At the r2SCAN+U+rVV10 level, Cu2RhBr6 (C2/m) shows a number of 3d electrons per copper atom in filled states of 9.7, a DOS-weighted average of E − EF over occupied Cu 3d states of -2.82 eV, a number of 4d electrons per rhodium atom in filled states of 7.8, a DOS-weighted average of E − EF over occupied Rh 4d states of -2.99 eV, a number of 4p electrons per bromine atom in filled states of 5.3 and a DOS-weighted average of E − EF over occupied Br 4p states of -3.38 eV. According to r²SCAN, LaAg₄Al₂ intermetallic (I4/mmm, #139) has a number of 3p electrons per aluminum atom in filled states of 2.6 and a DOS-weighted average of E − EF over occupied Al 3p states of -3.26 eV. At the r²SCAN level, Al₂B₃O₈H (Pnma, #62) shows a number of 3p electrons per aluminum atom in filled states of 0.7, a normalized first moment of the occupied Al 3p projected density of states about the VBM of -3.60 eV, a number of 1s electrons per hydrogen atom in filled states of 0.3, a normalized first moment of the occupied H 1s projected density of states about the VBM of -5.68 eV, a number of 2p electrons per boron atom in filled states of 1.1 and a normalized first moment of the occupied B 2p projected density of states about the VBM of -4.19 eV. According to r²SCAN, Zr₄CoCu₃ intermetallic (Pmm2, #25) has a number of 4d electrons per zirconium atom in filled states of 3.2, a DOS-weighted average of E − EF over occupied Zr 4d states of -1.96 eV, a number of 3d electrons per cobalt atom in filled states of 7.8, a DOS-weighted average of E − EF over occupied Co 3d states of -2.10 eV, a number of 3d electrons per copper atom in filled states of 9.6 and a DOS-weighted average of E − EF over occupied Cu 3d states of -3.67 eV. At the r2SCAN+rVV10 level, C₁₂H₂₄N₃O₁₂Sm (R3, #146) shows a number of 2p electrons per carbon atom in filled states of 2.4, a normalized first moment of the occupied C 2p projected density of states about the VBM of -4.76 eV, a number of 2p electrons per oxygen atom in filled states of 4.8 and a normalized first moment of the occupied O 2p projected density of states about the VBM of -2.95 eV. At the r²SCAN level, Cr₃Fe₄ intermetallic (I4/mmm, #139) shows a number of 3d electrons per chromium atom in filled states of 5.1, a DOS-weighted average of E − EF over occupied Cr 3d states of -2.81 eV, a number of 3d electrons per iron atom in filled states of 6.7 and a DOS-weighted average of E − EF over occupied Fe 3d states of -3.07 eV. At the r2SCAN+U level, Ca₂NiFeO₆ (calcium nickel iron oxide) (C2/m, #12) shows a number of 3d electrons per nickel atom in filled states of 8.0, a DOS-weighted average of E − EF over occupied Ni 3d states of -3.68 eV, a number of 3d electrons per iron atom in filled states of 5.6, a DOS-weighted average of E − EF over occupied Fe 3d states of -5.76 eV, a number of 2p electrons per oxygen atom in filled states of 5.1 and a DOS-weighted average of E − EF over occupied O 2p states of -2.41 eV. At the r²SCAN level, BaIn₃Sn intermetallic (Imm2, #44) shows a number of 5s electrons per tin atom in filled states of 1.3, a DOS-weighted average of E − EF over occupied Sn 5s states of -7.77 eV, a number of 5p electrons per tin atom in filled states of 2.9 and a DOS-weighted average of E − EF over occupied Sn 5p states of -2.97 eV. At the r²SCAN level, Sc8MgAg2 (C2/m) shows a number of 3d electrons per scandium atom in filled states of 1.9, a DOS-weighted average of E − EF over occupied Sc 3d states of -0.94 eV, a number of 4d electrons per silver atom in filled states of 9.7 and a DOS-weighted average of E − EF over occupied Ag 4d states of -5.29 eV. At the r2SCAN+rVV10 level, CsScGe2Br8 (P-3) shows a number of 4p electrons per bromine atom in filled states of 5.4 and a normalized first moment of the occupied Br 4p projected density of states about the VBM of -1.99 eV. According to r²SCAN, Y₅PtAg₄ intermetallic (P4/mmm, #123) has a number of 4d electrons per yttrium atom in filled states of 2.1, a DOS-weighted average of E − EF over occupied Y 4d states of -2.10 eV, a number of 5d electrons per platinum atom in filled states of 9.0, a DOS-weighted average of E − EF over occupied Pt 5d states of -3.43 eV, a number of 4d electrons per silver atom in filled states of 9.7 and a DOS-weighted average of E − EF over occupied Ag 4d states of -5.23 eV. At the r²SCAN level, TiPdPt intermetallic (Pnma, #62) shows a number of 3d electrons per titanium atom in filled states of 2.8, a DOS-weighted average of E − EF over occupied Ti 3d states of -2.48 eV, a number of 4d electrons per palladium atom in filled states of 9.2, a DOS-weighted average of E − EF over occupied Pd 4d states of -3.46 eV, a number of 5d electrons per platinum atom in filled states of 8.9 and a DOS-weighted average of E − EF over occupied Pt 5d states of -3.86 eV. According to r²SCAN, Sc₃Pd₄Ga₂ intermetallic (C2/m, #12) has a number of 3d electrons per scandium atom in filled states of 1.7, a DOS-weighted average of E − EF over occupied Sc 3d states of -2.37 eV, a number of 4d electrons per palladium atom in filled states of 9.3, a DOS-weighted average of E − EF over occupied Pd 4d states of -3.69 eV, a number of 4s electrons per gallium atom in filled states of 1.3 and a DOS-weighted average of E − EF over occupied Ga 4s states of -6.76 eV. At the r²SCAN level, Ce2Fe2O3S2 (I4/mmm) shows a number of 2p electrons per oxygen atom in filled states of 4.8, a DOS-weighted average of E − EF over occupied O 2p states of -4.79 eV, a number of 3p electrons per sulfur atom in filled states of 4.8 and a DOS-weighted average of E − EF over occupied S 3p states of -3.90 eV. According to r²SCAN, MoIr₅Ga₄ intermetallic (P4/mmm, #123) has a number of 4p electrons per gallium atom in filled states of 2.2 and a DOS-weighted average of E − EF over occupied Ga 4p states of -5.37 eV. At the r²SCAN level, MnCu4 (I4/m) shows a number of 3d electrons per manganese atom in filled states of 5.6, a DOS-weighted average of E − EF over occupied Mn 3d states of -3.12 eV, a number of 3d electrons per copper atom in filled states of 9.8 and a DOS-weighted average of E − EF over occupied Cu 3d states of -3.17 eV. At the r²SCAN level, VFe₂Ru intermetallic (F4̄3m, #216) shows a number of 3d electrons per vanadium atom in filled states of 3.8, a DOS-weighted average of E − EF over occupied V 3d states of -2.58 eV, a number of 3d electrons per iron atom in filled states of 6.7, a DOS-weighted average of E − EF over occupied Fe 3d states of -2.89 eV, a number of 4d electrons per ruthenium atom in filled states of 7.4 and a DOS-weighted average of E − EF over occupied Ru 4d states of -3.21 eV. At the r²SCAN level, NiPd₃As₈ (nickel palladium arsenide) (R3̄, #148) shows a number of 3d electrons per nickel atom in filled states of 8.7, a DOS-weighted average of E − EF over occupied Ni 3d states of -2.62 eV, a number of 4d electrons per palladium atom in filled states of 8.9, a DOS-weighted average of E − EF over occupied Pd 4d states of -4.04 eV, a number of 4s electrons per arsenic atom in filled states of 1.7 and a DOS-weighted average of E − EF over occupied As 4s states of -10.95 eV. At the r2SCAN+rVV10 level, Sr2Au4GeSb3 (P-4m2) shows a number of 5s electrons per antimony atom in filled states of 1.8, a DOS-weighted average of E − EF over occupied Sb 5s states of -9.91 eV, a number of 5p electrons per antimony atom in filled states of 4.0 and a DOS-weighted average of E − EF over occupied Sb 5p states of -3.60 eV. According to r²SCAN, Cs3KTe2O8 (P-3m1) has a number of 5p electrons per tellurium atom in filled states of 1.4, a normalized first moment of the occupied Te 5p projected density of states about the VBM of -3.36 eV, a number of 2p electrons per oxygen atom in filled states of 5.0 and a normalized first moment of the occupied O 2p projected density of states about the VBM of -1.08 eV. At the r2SCAN+rVV10 level, C₂₀H₁₆Br₂CuN₈S₂ (P1̄, #2) shows a number of 3d electrons per copper atom in filled states of 9.4, a normalized first moment of the occupied Cu 3d projected density of states about the VBM of -2.49 eV, a number of 2p electrons per carbon atom in filled states of 2.7, a normalized first moment of the occupied C 2p projected density of states about the VBM of -5.23 eV, a number of 2p electrons per nitrogen atom in filled states of 3.3 and a normalized first moment of the occupied N 2p projected density of states about the VBM of -5.46 eV. At the r²SCAN level, LaAg₂In intermetallic (Fm3̄m, #225) shows a number of 5d electrons per lanthanum atom in filled states of 2.5, a DOS-weighted average of E − EF over occupied La 5d states of -2.11 eV, a number of 4f electrons per lanthanum atom in filled states of 0.1, a DOS-weighted average of E − EF over occupied La 4f states of -2.32 eV, a number of 4d electrons per silver atom in filled states of 9.7 and a DOS-weighted average of E − EF over occupied Ag 4d states of -4.90 eV. According to r²SCAN, Cu13Fe2Ge2S16 (P-43m) has a number of 4p electrons per germanium atom in filled states of 2.1, a number of 3p electrons per sulfur atom in filled states of 4.8 and a DOS-weighted average of E − EF over occupied S 3p states of -3.93 eV. At the r²SCAN level, TiAgAu intermetallic (P4/nmm, #129) shows a number of 3d electrons per titanium atom in filled states of 2.9, a DOS-weighted average of E − EF over occupied Ti 3d states of -1.68 eV, a number of 4d electrons per silver atom in filled states of 9.9, a DOS-weighted average of E − EF over occupied Ag 4d states of -4.83 eV, a number of 5d electrons per gold atom in filled states of 9.6 and a DOS-weighted average of E − EF over occupied Au 5d states of -5.24 eV.